First-principles data

zinc-blende carborundum, Ag<sub>i</sub> defect / DD-RSH-CAM (remark: further charges may be stable) / (+/0) defect level below the bottom of the conduction band 0.04 eV
BiNbO4 (space group P-1), Nb vacancy, site 2i at 0.26 0.67 0.18 / hybrid DFT (HSE06) (remark: further charges may be stable) / (0/−) defect level below the bottom of the conduction band 3.26 eV / (−/5−) defect level above the top of the valence band 1.48 eV / (−/5−) defect level below the bottom of the conduction band 2.36 eV
rutile tin(IV) oxide, H<sub>O</sub> defect / r²SCAN with HSE06 band edges (remark: further charges may be stable) / (+/0) defect level below the bottom of the conduction band 0.02 eV [experiment: SnO2 (P42/mnm): defect level below the conduction band = 50 meV (for H, donor, activation energy, seen after H2 exposure)]
α-TiNBr (space group Pmmn), O on N's site / r²SCAN+rVV10 with HSE06 band edges (remark: further charges may be stable) / (+/0) defect level below the bottom of the conduction band 0.01 eV